Simulation summary

compound	space group	case	method	ionization potential [eV]
CaPb4Se5 (110) surface	I4/mmm	-	r2SCAN+rVV10	4.70
Ni2Ga2Ge2O9	P-3c1	(0001) surface	r2SCAN+U	6.13
KCoMn2O6	P-31m	(0001) surface	r2SCAN+U	3.60
Sc2GeS5 (010) surface	Imm2	-	r2SCAN meta-GGA	6.64
RbTlZnSiTe4 (110) surface	I222	-	r2SCAN meta-GGA	3.90
As2Se2S (0001) surface	R-3m	-	r2SCAN+rVV10	5.39
Ca2Mg(CO3)3 (10-14) surface	P-3c1	-	r2SCAN meta-GGA	6.29
cation-ordered wurtzite Zn3WN4 (010) surface	-	-	r2SCAN meta-GGA	5.57